Computed values

MnCrN2 [P4/mmm] by PBEsol, harmonic -> PBEsol minimum phonon frequency ω_min (negative if imaginary, otherwise set to 0) -99 cm⁻¹, PBEsol highest phonon frequency ω_max 636 cm⁻¹